Simulation summary

[DFT-PBEsol] Sr2Zn2Sb2O (space group P63/mmc), neutral Li at an interstitial site, 42-atom cell, from the pure elements: E_f = -0.06 eV
[hybrid DFT (HSE06)] ScAu4 (space group C2/m), neutral Sc monovacancy, 30-atom cell, Sc-rich (remark: doubtful: it includes the strain energy of another functional's geometry): E_f = 3.82 eV
[r2SCAN+SOC] HfIrCu4 (space group F-43m), neutral H interstitial, 24-atom cell, from the pure elements (remark: doubtful: it includes the strain energy of another functional's geometry): E_f = 0.04 eV
[DFT-PBEsol] Sc5Pt4Ga (space group P4/mmm), neutral Pt antisite on the Sc site (next to 8 Pt and 6 Sc), 40-atom cell, from the pure elements (remark: doubtful): E_f = 0.75 eV
[MACE-MPA-0 (machine-learned potential)] FeCoPd2 (space group I4/mmm), neutral Fe monovacancy, 32-atom cell, from the pure elements: E_f = 1.46 eV
[PET-OMat-S (machine-learned potential)] GdFe2 (space group Fd-3m), neutral Fe antisite on the Gd site, 24-atom cell, Fe-rich: E_f = 0.99 eV
[PET-MAD-S 1.6 (machine-learned potential)] TiAgAl2 (space group I-4m2), neutral N at an interstitial site, 36-atom cell, from the pure elements: E_f = -1.49 eV
[AM05] CaBi2RuO6 (space group R3), neutral F at an interstitial site, 30-atom cell, from the pure elements (remark: doubtful: it includes the strain energy of another functional's geometry): E_f = -1.52 eV
[DFT (LDA)] MgZn2S2Se (space group Cm), neutral Mg monovacancy, 36-atom cell, from the pure elements (remark: doubtful: it includes the strain energy of another functional's geometry): E_f = 5.64 eV
[DFT-PBEsol] MgVSiO5 (space group Cc), neutral Si antisite on the vanadium site, 32-atom cell, from the pure elements: E_f = -0.84 eV
[BLYP] Pt2PdSi4 (space group R-3m), neutral N at an interstitial site, 28-atom cell, from the pure elements (remark: doubtful: it includes the strain energy of another functional's geometry): E_f = 1.21 eV
[DFT (r2SCAN)] skutterudite rhodium triphosphide, neutral P monovacancy, 32-atom cell, Rh-rich: E_f = 2.63 eV